AlHfAu$_{2}$ (space group Fm$\bar{3}$m, #225)
functional: r2SCAN+rVV10
compression modulus: 164 GPa

beta-Ga$_{2}$O$_{3}$
functional: DFT-r2SCAN
compression modulus: 182 GPa
experimental value: bulk modulus 202 GPa (β)

FeCa$_{15}$S$_{16}$ (space group I4/mmm, #139)
functional: DFT-r2SCAN
compression modulus: 62 GPa

SnAu$_{2}$Sc$_{2}$ (space group P4/mbm, #127)
functional: DFT-r2SCAN
compression modulus: 105 GPa